DFT results

CaLa2Ir2 (Cmmm)
functional: r2SCAN+rVV10
energy of formation: -0.54 eV/atom